We ran rVV10 on Ga2Sb3N4As [Imm2] (remark: doubtful) and found that its density of states within about 0.2 eV of the Fermi level is 0.248 states/eV per atom.
When CuIn [P4/mmm] (initial space group Cmmm) is calculated with r²SCAN, the density of states within about 0.2 eV of the Fermi level is 0.342 states/eV per atom.
When Pt4SiGe3 [Pm] (+0.5% biaxial strain in the (010) plane) is calculated with PW91, the density of states within about 0.2 eV of the Fermi level is 0.244 states/eV per atom.
We ran r²SCAN+rVV10 on ReSSe [R3m] and found that its density of states within about 0.2 eV of the Fermi level is 0.665 states/eV per atom and its mean Fermi velocity is 3.669 10⁵ m/s.